{"formula": "gas-phase dissociation ReMe4⁻ → ReMe3 + CH3⁻", "xc": "ωB97M-V//ωB97X-D3(BJ)", "remark": "not checked against measurements", "E_diss at 0 K [eV]": 3.39}
{"formula": "nickel disilicide", "sg": "Fm-3m", "case": "Ni-site Ru (RuNi)", "xc": "PBEsol", "remark": "not checked against measurements", "formation energy relative to the unstrained crystal at -1.5% hydrostatic volume strain [meV]": 49, "formation energy relative to the unstrained crystal at +1.5% hydrostatic volume strain [meV]": -44, "change in defect formation energy at -2% biaxial strain in the (001) plane [meV]": 56, "change in defect formation energy at +2% biaxial strain in the (001) plane [meV]": -18, "formation energy relative to the unstrained crystal at -1% strain under [100] uniaxial stress [meV]": 8, "formation energy relative to the unstrained crystal at +1% strain under [100] uniaxial stress [meV]": -3}